First-principles data

formula & space group & theory & result \\
\hline
cubic Mn$_{4}$Zn$_{3}$Al & Im$\bar{3}$m, No. 229 & r2SCAN & total magnetic moment per atom 1.84 μ_B/atom \\
hexagonal WMo$_{2}$Se$_{6}$ & P$\bar{6}$2m, No. 189 & r²SCAN+D4, harmonic & softest optical mode frequency at the Γ point (r2SCAN, negative for an unstable mode) 117 cm-1; highest Γ-point phonon frequency without LO-TO splitting (r2SCAN) 347 cm-1; DFT (r2SCAN) frequency of the lowest-lying period-doubling lattice mode (imaginary taken as negative) -14 cm-1; r²SCAN minimum phonon frequency (negative if imaginary, otherwise set to 0) -14 cm-1; max. phonon freq. (r2SCAN) 348 cm-1 \\
trigonal Li$_{2}$LaLuSn$_{2}$ & P$\bar{3}$m1, No. 164 & r2SCAN & total magnetic moment per atom 0.00 μ_B/atom \\
Mg2Pt & I4/mcm & r2SCAN & shear modulus G 43.3 GPa; elastic modulus 109 GPa \\
hexagonal WMnB & P$\bar{6}$2m, No. 189 & r2SCAN & cell volume per atom 10.6 Å³/atom \\
tetragonal BaCeTi$_{2}$O$_{6}$ & P4/mmm, No. 123 & PBE & cell volume per atom 12.6 Å³/atom \\
tetragonal Cd$_{2}$GeSe$_{4}$ & I$\bar{4}$, No. 82 & HSEsol & cell volume per atom 26.1 Å³/atom \\
RbMn2Sb2 & I4/mmm & r2SCAN & maximum local magnetic moment 4.10 μ_B; magnetization 0.00 T; abs((N_↑ − N_↓)/(N_↑ + N_↓)) at E$_{F}$ 0.0 %; magnetic energy difference ΔE = E$_{other}$ − E$_{FM}$ (lowest-energy other order) -105 meV per magnetic atom \\
hexagonal LiEuAs & P6$_{3}$/mmc, No. 194 & r2SCAN & shear modulus G 39.3 GPa; elastic modulus 91 GPa \\
Cu2BeS2 & Ibam & HSE06 & total magnetic moment per atom 0.00 μ_B/atom \\
tetragonal LaPtAu & P4/nmm, No. 129 & r²SCAN+rVV10 & shear modulus G 33.7 GPa; elastic modulus 91.5 GPa \\
cubic NaCaAl$_{4}$ & F$\bar{4}$3m, No. 216 & PBE & total magnetic moment per atom 0.00 μ_B/atom \\